DFT results

When the reaction Si2H6(g) + H* → Si2H5* + H2(g) (exchange with a surface group; the molecule's Si atom gives one of its own H atoms to the leaving group, and takes the surface's) at a surface Si atom at a step's edge on hydrogen-covered silicon (001)-2×1 surface containing nonrebonded SB steps (4.73 nm² cell) is calculated with transition-state theory on ωB97M-V//r2SCAN+rVV10 (remark: not checked against measurements), the log10 r (r in s⁻¹ per free site), from the gas phase at 1 Torr and 400 °C is -9.8, the log10 r (r in s⁻¹ per free site), from the gas phase at 1 Torr and 600 °C is -6.6, the log10 r (r in s⁻¹ per free site), from the gas phase at 1 Torr and 800 °C is -4.5, the log10 r (r in s⁻¹ per free site), from the gas phase at 1 Torr and 1000 °C is -3.1, the log k (base 10, s⁻¹) referenced to the adsorbed state, T = 400 °C is -2.5 and the log k (base 10, s⁻¹) referenced to the adsorbed state, T = 600 °C is 1.2.
We ran rev-vdW-DF2 on Al(CH3CH(CH2)CH3)Cp adsorbed on Al/Rh-terminated RhAl(110) (remark: this method missed its lab check) and found that its energy of formation from Al(s), CH4(g) and H2(g) is 5.76 eV.
We ran r2SCAN+rVV10 on r2SCAN geometries on one impact of a neutral 5 eV Ar atom on graphite (0001) substrate (incident at 45° from the normal, on a line that passes 1.90 Å from C at the top and 1.47 Å from C at the top, slab at 0 K, at the moment of the greatest force on the projectile) (remark: not checked against measurements; one trajectory, not a mean) and found that its E_pot relative to the resting slab plus the isolated projectile is 1.64 eV.
When B6P [R-3m] is calculated with r2SCAN+rVV10//rev-vdW-DF2 (remark: not checked against measurements), the ΔE_f (from α-boron and black phosphorus) is -0.33 eV per atom.
When perovskite SrTiO3 with 1 Zn for Ti and 2 Ta for Ti in 4 formula units (lowest arrangement found, stress-free, space group P1) is calculated with r2SCAN+rVV10 (remark: not checked against measurements), the ECoN(Ta) is 5.9, the largest deviation of Ta from its ideal lattice site is 0.01 Å, the average Ti bond length is 1.970 Å, the minimum Ti bond distance d_min is 1.956 Å, the ECoN(Ti) is 6 and the largest deviation of Ti from its ideal lattice site is 0.01 Å.
We ran PBEsol on wurtzite AlN doped with 16.7% B on the cation sites ((0001) film at -2% biaxial strain, one quasi-random Al40B8N48 cell) (remark: not checked against measurements) and found that its static relative permittivity ε_r normal to c at constant strain is 8.50 and its clamped static relative permittivity along the c axis is 10.61.
We ran r2SCAN on monoclinic P21/c ZrO2 co-doped with Mg (3.12%) and Nb (6.25%) on the cation sublattice (stress-free, one quasi-random Zr29Nb2MgO64 cell) (remark: not checked against measurements) and found that its average high-frequency dielectric constant ε_∞ is 4.91.
When one He atom on free-standing monolayer h-BN with a ten-atom hole (two fused rings) whose 8 rim atoms each carry one H (the relaxed defect's two sides differ, and one is called the upper, at the transition state for passing through) is calculated with r2SCAN+rVV10, the calculated Γ-point band gap (94-atom sheet supercell) is 4.92 eV.
We ran rev-vdW-DF2 on cyclo-CH2CH2CH2CH2CH2 adsorbed on the Hf/N-terminated HfN(100) surface (remark: the program warned about an electronic state) and found that its ΔE_ZPE upon adsorption is -0.03 eV, its net Bader charge of the adsorbate is -0.10 e, its ΔΦ_ads at an area of 1.03 nm² per adsorbate is -0.41 eV and its maximum harmonic vibrational wavenumber of the adsorbate is 3000 cm^-1.
We ran r2SCAN+rVV10 on an unsupported 6-cation-layer (100) slab cleaved from ferroelectric o-HfO2 (Pca21) (polar axis c, at +1.5% biaxial strain, bare) (remark: not checked against measurements; it may have no barrier to the lower form; only metastable) and found that its layer-averaged bond length for cation layer 1 (layer 1 outermost, both faces averaged) is 2.057 Å, its layer-averaged bond length for cation layer 2 (layer 1 outermost, both faces averaged) is 2.118 Å and its layer-averaged bond length for cation layer 3 (layer 1 outermost, both faces averaged) is 2.133 Å.
When an isolated pair of neutral Ga and Re atoms (lowest electronic state found, relative to the separate atoms) is calculated with scalar-relativistic LDA (remark: not checked against measurements; lacks spin-orbit coupling, which matters here), the E_int at R = 1.6 Å is 9.205 eV, the E_int at R = 1.8 Å is 1.711 eV, the E_int at R = 2 Å is -1.219 eV and the E_int at R = 2.2 Å is -2.053 eV.
When gaseous Co(CO)4 (name: tetracarbonylcobalt) is calculated with B2GP-PLYP-D3(BJ)//ωB97X-D3(BJ) (remark: spin-contaminated), the VIE is 8.21 eV.
We ran rev-vdW-DF2 on the elementary step star-C4(ads) → CCC(ads) + C(ads) on Ir(111) (star-C4: three bare carbon atoms around a fourth) (remark: not checked against measurements) and found that its ΔE of reaction with adsorbates at infinite separation is -0.29 eV.
When MoONCl* on the Mo/N-terminated β-Mo2N(001) surface is calculated with rev-vdW-DF2, the net Bader charge of the adsorbate is -1.20 e, the ΔΦ_ads at an area of 1.08 nm² per adsorbate is 0.74 eV and the maximum harmonic vibrational wavenumber of the adsorbate is 751 cm^-1.
We ran r2SCAN on a Zn atom (bonded to 5 O; to 4 O without the defect; 3.66 Å from the defect) at an O vacancy (charge 0; the missing O was bonded to 2 In and 2 Zn; nearest metals Zn at 1.5 Å, In at 1.9 Å, In at 2.4 Å, Zn at 2.6 Å and Zn at 3.0 Å) in In-Zn-O in the amorphous phase (In:Zn at. ratio 1:3) (remark: not checked against measurements; a learned potential made the glass; it may ionize in a larger cell; includes a lasting rearrangement of the glass; with the core hole its sign may differ) and found that its initial-state Zn 1s core-level shift (CLS) from the mean Zn binding energy in the defect-free film is -0.12 eV and its initial-state ΔBE(Zn 1s) vs. the same atom without the defect is -0.14 eV.
When CH3C on Ru(0001) (1.02 nm² cell) is calculated with r2SCAN+rVV10//rev-vdW-DF2 (remark: a forced packing, past saturation), the ΔE_f per adsorbate at 12.8 nm^-2 vs. CH4(g) and H2(g), mean is 2.08 eV.
We ran r2SCAN+rVV10 on a perovskite SrTiO3/CaHfO3 (110) superlattice (1 and 1 cation planes in turn, stress-free, space group Ccc2) (remark: not checked against measurements) and found that its calculated energy gap is 3.52 eV.
We ran r2SCAN on a melt-quenched TiN film of about 5 Å thickness between two fcc Ir(111) crystals (the lowest in energy of 3 small samples, listed from the bottom up, close-packed rows parallel, the two leads aligned) (remark: a learned potential made the glass; the film has reacted with the leads) and found that its net sheet charge density of the lower Ir (Bader partitioning) is -4.0 e/nm², its net Bader charge of the TiN normalised by interface area is 6.9 e/nm² and its Bader charge per area on the upper Ir (positive = electron loss) is -2.9 e/nm².
When a Ga atom (neighbours O at 1.83, 1.88 and 1.93 Å; H at 1.53 Å; nearest metal In at 2.99 Å; 1.53 Å from the defect) at an O vacancy holding two H (charge 0; as two H on metals; the missing O was bonded to 1 In, 1 Ga and 1 Zn; nearest metals Ga at 2.0 Å, Zn at 2.2 Å, In at 2.2 Å, Ga at 3.0 Å and Zn at 3.7 Å) in a-InGaZnO4 at a low density of 4.75 g/cm³ is calculated with r2SCAN (remark: such values missed their lab check; a learned potential made the glass), the ⁷¹Ga quadrupolar coupling constant C_Q is -30.9 MHz and the quadrupole asymmetry parameter η is 0.29.
When one Ru atom on free-standing graphene with a divacancy whose 4 rim atoms are replaced by O is calculated with HSE06+rVV10 on r2SCAN+rVV10 geometries (remark: the same calculation in r2SCAN+rVV10 missed its lab check), the E_sheet + E_free atom − E_sheet+atom at the most stable site is 1.54 eV and the energy at the most stable site relative to an adatom on the pristine sheet is -0.18 eV.
When the point defect Ag_C in 3C-SiC [F-43m] is calculated with HSE06, the no-phonon line energy for hole trapping by the defect in charge state +2 is 1.14 eV, the lattice reorganization energy λ (h⁺ capture, initial q = +2) is 0.35 eV, the mean phonon energy of the q → q + 1 hole-capture transition with q = +2 is 67 meV, the classical hole capture barrier from the configuration coordinate diagram (initial charge +2) is 0.44 eV, the luminescence peak if a centre of charge +2 captures a hole radiatively is 0.79 eV and the PL FWHM (300 K, hole capture, initial charge +2) is 0.39 eV.
We ran RPBE//rev-vdW-DF2 on the reaction Al(CH3)2ClF* → Al(CH3)ClF* + CH3* on Al-terminated RuAl(100) and found that its E_a from the adsorbed reactant is 0.75 eV.
We ran r2SCAN on an unsupported Ø 0.59 nm nanowire with [111] axial orientation, made of AlPt [P2_13] (16 atoms per repeat, as Al8Pt8) (remark: partly reconstructed from the ideal cut) and found that its average bond length change upon relaxation from the ideal cut is 6.5 % and its maximum internuclear distance across the wire is 4.9 Å.
When the acid dissociation [Hf(C2O4)(OH)2(H2O)3] ⇌ [Hf(C2O4)(OH)3(H2O)]⁻ + H2O + H⁺ in aqueous solution (ligand, in any protonation state: oxalate) is calculated with PBE0-D3(BJ)/SMD//B3LYP-D4 with no outer waters and a literature proton hydration energy (remark: the same calculation in ωB97M-V/SMD missed its lab check; the method's mean absolute error on like measurements is 4.1 log units), the acid dissociation constant (pKa) at 25 °C is 2.4.